formula  case  theory  remark  result
amorphous gallium zinc oxide with an atomic Ga:Zn ratio of 1:5  Zn atom (with a share of the trapped electrons; neighbours O at 1.97, 2.02 and 2.02 Å; nearest metal Zn at 2.32 Å; 2.17 Å from the defect) at an O vacancy holding one H (charge -1; as H on metal; the missing O was bonded to 5 Zn; nearest metals Zn at 2.0 Å, Zn at 2.0 Å, Zn at 2.2 Å, Zn at 2.4 Å and Zn at 2.5 Å)  DFT (r2SCAN)  such values missed their lab check; a learned potential made the glass; it may ionize in a larger cell; metals trap two of the electrons, and in HSE06 such forms are almost never as stable as charge +1  ⁶⁷Zn quadrupole coupling constant (C_Q) -10.7 MHz; EFG asymmetry parameter η 0.75
amorphous In-Zn oxide (In:Zn = 1:5)  Zn atom (bonded to 4 O at 1.97 to 2.04 Å), defect-free, quenched sample 3  r2SCAN with semicore states  such values missed their lab check; a learned potential made the glass  ⁶⁷Zn quadrupole coupling constant (C_Q) 22.1 MHz
amorphous indium zinc oxide with an atomic In:Zn ratio of 1:2  Zn atom (bonded to 4 O; 2.50 Å from the defect) at interstitial H (charge -1; as a hydroxyl; nearest metals Zn at 2.5 Å, Zn at 2.6 Å, Zn at 2.7 Å, Zn at 2.8 Å and Zn at 2.9 Å)  LAK on r2SCAN geometries  such values missed their lab check; a learned potential made the glass; it may ionize in a larger cell; metals trap two of the electrons, and in HSE06 such forms are almost never as stable as charge +1; includes a lasting rearrangement of the glass  ⁶⁷Zn quadrupole coupling constant (C_Q) 26.0 MHz
amorphous gallium zinc oxide with an atomic Ga:Zn ratio of 1:1  Zn atom (bonded to 3 O; to 4 O without the defect; 3.99 Å from the defect) at an O vacancy (charge +2; the missing O was bonded to 2 Ga and 1 Zn; nearest metals Ga at 1.7 Å, Ga at 2.0 Å, Zn at 2.3 Å, Ga at 2.6 Å and Ga at 2.7 Å)  DFT (r2SCAN)  such values missed their lab check; a learned potential made the glass  ⁶⁷Zn quadrupole coupling constant (C_Q) 47.3 MHz; EFG asymmetry parameter η 0.02
amorphous gallium zinc oxide with an atomic Ga:Zn ratio of 5:1  Zn atom (bonded to 4 O; 3.03 Å from the defect) at an O vacancy holding two H (charge +2; as one H on metal and a hydroxyl; the missing O was bonded to 3 Ga; nearest metals Ga at 1.9 Å, Ga at 2.0 Å, Ga at 2.1 Å, Zn at 3.0 Å and Ga at 3.1 Å)  LAK on r2SCAN geometries  such values missed their lab check; a learned potential made the glass  ⁶⁷Zn quadrupole coupling constant (C_Q) -11.6 MHz
amorphous gallium zinc oxide with an atomic Ga:Zn ratio of 1:2  Zn atom (bonded to 4 O; 2.51 Å from the defect) at interstitial H (charge +1; as a hydroxyl; nearest metals Ga at 2.4 Å, Zn at 2.5 Å, Zn at 2.6 Å, Zn at 2.8 Å and Ga at 2.9 Å)  LAK on r2SCAN geometries  such values missed their lab check; a learned potential made the glass; includes a lasting rearrangement of the glass  ⁶⁷Zn quadrupole coupling constant (C_Q) -25.1 MHz
amorphous In-Zn oxide (In:Zn = 2:1)  Zn atom (neighbours O at 1.97, 1.99, 2.05, 2.09 and 2.43 Å; nearest metal In at 2.91 Å; 3.1 Å from the defect) at an O vacancy (charge +2; the missing O was bonded to 2 In and 1 Zn; nearest metals Zn at 1.5 Å, In at 2.1 Å, Zn at 2.7 Å, In at 2.9 Å and Zn at 3.1 Å)  HSE06 on r2SCAN geometries  such values missed their lab check; a learned potential made the glass; the sign means little, as η is near 1  ⁶⁷Zn quadrupole coupling constant (C_Q) -15.9 MHz; EFG asymmetry parameter η 0.92